Formula; Case; Method; Remark; Result
pristine Al(111); "C atom (in CH3; bonded to 3 H, and to Al of the surface) of the adsorbed product of the step AlMe3 → AlMe2* + Me*, surface concentration Γ = 0.91 nm⁻²"; PBEsol ΔSCF on r2SCAN+rVV10 geometries; "its lab check passed, but had no case like this; the product may have lower forms"; C 1s binding energy (referenced to the Fermi level, calibrated to one measured line) 283.22 eV
H-terminated Si(100)-(2×1) (one H per dimer atom); "band of the antisymmetric C-H stretch of CH3 bonded to C (the lower in wavenumber of 2 such; 4 modes per cell) at the reacting site after the step Si-H* + Ir(acac)3 → Si-Ir(acac)2* + Hacac, 1.2 nm² per periodic cell"; rev-vdW-DF2; the product may have lower forms; mean bond length ⟨r⟩ of the stretching bonds 1.102 Å